hydroxylated h-La₂O₃(0001) with 10.0 OH/nm², reaction O-H* + O-TiCl3* → (O)2TiCl2* + HCl (later ligand exchange; following O-H* + TiCl4 → O-TiCl3* + HCl; the grafted Ti is bonded to one O and two OH of the surface), lateral cell area of 1.20 nm² by HSE06-D3(BJ)//r²SCAN+rVV10 (remark: not checked against measurements) => ΔE to the non-interacting products (reaction energy) 1.50 eV
the reaction ZrCp2Cl2* + Al(CH3)2* → ZrCp2Cl* + Al(CH3)2Cl* on Al-terminated D023-ZrAl3(110) by RPBE//rev-vdW-DF2 (remark: this method puts whole depositions too far uphill) => reaction energy with each species adsorbed separately -0.23 eV